Calculated properties

crystal & symmetry & system & functional & result \\
\hline
LaAuSi & P6_3/mmc & - & DFT-PBEsol & resistivity–mean free path product in the basal plane 28.13 10⁻¹⁶ Ω m²; ρ0λ along c 78.80 10⁻¹⁶ Ω m²; Poisson's ratio (Voigt–Reuss–Hill average) 0.300; longitudinal wave velocity of the polycrystalline aggregate 4.193 km/s; speed of sound (shear waves, polycrystal) 2.240 km/s; ΘD (elastic) 263.4 K \\
YScAu & I4mm & - & DFT-r2SCAN & resistivity–mean free path product in the basal plane 14.95 10⁻¹⁶ Ω m²; ρ0λ along c 19.47 10⁻¹⁶ Ω m² \\
MgLaY & I4mm & - & DFT-PBEsol & resistivity–mean free path product in the basal plane 13.66 10⁻¹⁶ Ω m²; ρ0λ along c 24.03 10⁻¹⁶ Ω m²; Poisson's ratio (Voigt–Reuss–Hill average) 0.279; longitudinal wave velocity of the polycrystalline aggregate 3.705 km/s; speed of sound (shear waves, polycrystal) 2.053 km/s; ΘD (elastic) 219.1 K \\
ScRuZn2 & I4/mmm & - & DFT-r2SCAN & resistivity–mean free path product in the basal plane 11.76 10⁻¹⁶ Ω m²; ρ0λ along c 15.61 10⁻¹⁶ Ω m² \\
Ba & Im-3m & +3% biaxial strain in the (001) plane, other dimensions held & DFT-PBEsol & resistivity–mean free path product in the basal plane 25.04 10⁻¹⁶ Ω m²; ρ0λ along c 25.82 10⁻¹⁶ Ω m²; strain-induced change in total energy 6.154 meV atom⁻¹; average in-plane stress (tensile positive) 0.531 GPa \\
GaAs & P6_3/mmc & lattice fixed to that of AlAs & DFT-PBEsol & resistivity–mean free path product in the basal plane 11.45 10⁻¹⁶ Ω m²; ρ0λ along c 8.378 10⁻¹⁶ Ω m² \\
ZrCuSn & P6_3mc & - & DFT-PBEsol & resistivity–mean free path product in the basal plane 55.76 10⁻¹⁶ Ω m²; ρ0λ along c 11.22 10⁻¹⁶ Ω m²; Poisson's ratio (Voigt–Reuss–Hill average) 0.256; longitudinal wave velocity of the polycrystalline aggregate 5.046 km/s; speed of sound (shear waves, polycrystal) 2.888 km/s; ΘD (elastic) 362.7 K \\
ScPt2Cu & I4/mmm & - & DFT-r2SCAN & resistivity–mean free path product in the basal plane 14.38 10⁻¹⁶ Ω m²; ρ0λ along c 11.41 10⁻¹⁶ Ω m² \\